Calculated properties

Task: estimate the r2SCAN with HSE06's shift result for amorphous Te-Sb-As-Se (27 at.% Sb, 17 at.% As and 6 at.% Se, balance Te) (remark: a learned potential made the glass; this method failed a lab check: Tauc gap, between like materials).
Answer: calculated Tauc band gap 0.708 eV